First-principles data

bütschliite C₂CaK₂O₆ by SCAN -> computed band gap 5.05 eV